{"compound": "a vacancy of N at the 180° domain wall on (11-20) in wurtzite GaN", "system": "the armchair inversion boundary, charge +1, one defect per 114 Å² of wall, wall moving held flat", "method": "r²SCAN on r²SCAN+rVV10 geometries", "remark": "not checked against measurements", "barrier for the same area of wall without the defect [eV]": 2.256}